First-principles data

rev-vdW-DF2 predicts that Ni1 Ru3 in Pmm2, No. 25 (biaxially strained by -0.75% in the (001) plane) has a volume of 13 Å³/atom. HSE06+D3 gives C16H28CuN2O2 in C2/c (remark: doubtful) a hole mass (harmonic mean over directions) of 5.372 m_e.